Tl2Ag2CdF6 [C2/m] by DFT-r2SCAN => effective hole mass along a direction 6° from the a axis 0.84 m_0, b-axis hole mass m_h,b 5.9 m_0, m_h* (6° from c*) 7.1 m_0